tetragonal nickel rhodite (I4₁/amd) | r2SCAN | magnetic moment 0.00 μB per atom
tetragonal Tl₂SnSe₅ (I4/mcm) | r²SCAN+rVV10 | calculated band gap 0.48 eV
Co₃Al₂Si₃O₁₂ garnet | r²SCAN+U | density 4.48 g/cm³ | energy above competing phases 13 meV/atom
rhombohedral Li₂Ho₂Zn₁₅ (R-3m) | r²SCAN+rVV10 (remark: 4f moments left out) | magnetic moment 0.00 μB per atom